Computed values

| compound | space group | functional | result | observed |
|---|---|---|---|---|
| Th3P4-type La3S4 | - | r²SCAN+rVV10 | theoretical density 5.46 g/cm^3; energy above the convex hull of competing phases 13 meV per atom; cohesive energy 6.08 eV per atom; density of states at the Fermi level 0.91 per eV per atom | density = 5.44 g/cm³ (x-ray), cohesive energy = 971.2 kcal/mol |
| rhombohedral BeCs4As2 | R-3m, no. 166 | r²SCAN | calculated Kane energy at the minimum direct band gap 0.00 eV | - |